Formula; Case; Functional; Result
gaseous SbMe2(SMe)⁻; doublet, anion of: (methanethiolato)dimethylantimony; ωB97X-D3(BJ); "Sb-C distance (center to ligand) 2.163 Å; Sb-S distance 2.850 Å; C-Sb-C angle 93 degrees; smallest C-Sb-S angle 81 degrees; largest C-Sb-S angle 90 degrees"
gaseous SbMe3; -; PBE0-D3(BJ); "Sb-C distance (centre to ligand) 2.156 Å; intrinsic atomic orbital charge on the central Sb 0.74 e; Bader charge on the central Sb 1.08 e"
gaseous SbMe2(NCO); name: (isocyanato)dimethylantimony; ωB97X-D3(BJ); "Sb-C distance (center to ligand) 2.132 Å; Sb-N distance 2.043 Å; C-Sb-C angle 94 degrees; C-Sb-N angle 94 degrees"
gaseous Sb(CF3)Cl2; name: dichloro(trifluoromethyl)antimony; ωB97X-D3(BJ); "Sb-C distance 2.207 Å; Sb-Cl distance (center to ligand) 2.316 Å; C-Sb-Cl angle 93 degrees; Cl-Sb-Cl angle 98 degrees"
gaseous SbEt; -; PBE0-D3(BJ); "Sb-C distance (centre to ligand) 2.175 Å; intrinsic atomic orbital charge on the central Sb 0.19 e; Bader charge on the central Sb 0.31 e"
gaseous SbEtCl2; -; PBE0-D3(BJ); "Sb-C distance (centre to ligand) 2.154 Å; Sb-Cl distance (centre to ligand) 2.353 Å; intrinsic atomic orbital charge on the central Sb 0.96 e; Bader charge on the central Sb 1.40 e"
gaseous SbPhCl2; -; PBE0-D3(BJ); "Sb-C distance (centre to ligand) 2.127 Å; Sb-Cl distance (centre to ligand) 2.351 Å; intrinsic atomic orbital charge on the central Sb 0.97 e; Bader charge on the central Sb 1.45 e"
gaseous SbEt2; name: diethylantimony; ωB97X-D3(BJ); "Sb-C distance (center to ligand) 2.155 Å; C-Sb-C angle 95 degrees"